DFT results

low-density a-InGaZnO₄ (5.24 g/cm³) with interstitial H (electron chemical potential at the CBM, ½H₂ as the reservoir) was studied in DFT-r2SCAN (remark: a learned potential made the glass; not checked against measurements), where its formation energy standard deviation among defect sites, charge +1 equals 0.21 eV and its width (standard deviation) of the distribution of formation energies over sites for charge -1 (hydride centers only at -1) equals 0.28 eV.